Computed values

## monoclinic RbTlCdSe2 in C2/m, point defect As_Se (3-fold site), site fraction 1/12
LDA results
remark: doubtful: it includes the strain energy of another functional's geometry
ΔE_sub: 1.86 eV

## tetragonal Mg2Rh2Al in P4/mbm, (100)-oriented surface, 9.4 Å slab
HSE06 results
work function φ: 3.49 eV

## tetragonal MnRh2Sb
GGA-PBEsol results
mean density of states in a window of roughly ±0.4 eV centred on E_F: 0.460 states/eV per atom
degree of spin polarisation around E_F: 7.61 %
maximum site-projected spin moment: 3.663 μ_B

## Sn2SSe2Te in Imm2, (110) surface, 5.4 Å film
GGA-PBEsol results
surface formation energy: 0.27 J/m²

## tetragonal LaSnSe in I4/mmm
r²SCAN results
mean density of states in a window of roughly ±0.4 eV centred on E_F: 0.449 states/eV per atom

## NaO3Cl in P213
HSE06 results
computed E_gap: 7.65 eV

## Mn2Fe4Ni in R-3m, (11-20) surface, 3.6 Å film
GGA-PBEsol results
remark: doubtful
computed E_gap: 0.00 eV

## orthorhombic VW4Si10 in Fmmm, point defect Vac_Si[0] (next to 5 Si, 1 V and 4 W), 45-atom supercell
r²SCAN+rVV10+SOC results
mean density of states in a window of roughly ±0.4 eV centred on E_F: 0.316 states/eV per atom

## ScAsTe in Pnma
r²SCAN results
volume: 22.5 Å3/atom

## monoclinic Ti7CN6 in C2/m, point defect V_N[0] (site 2 of 3), 42-atom supercell, elemental reference states
r²SCAN results
energy of formation: 2.98 eV

## orthorhombic LaYCo2 in Amm2, (010)-oriented surface, 4.0 Å slab
optB86b-vdW results
remark: doubtful
mean density of states in a window of roughly ±0.2 eV centred on E_F: 1.187 states/eV per atom

## cubic cadmium oxide in Fm-3m
MS1 results
mean density of states in a window of roughly ±0.4 eV centred on E_F: 0.257 states/eV per atom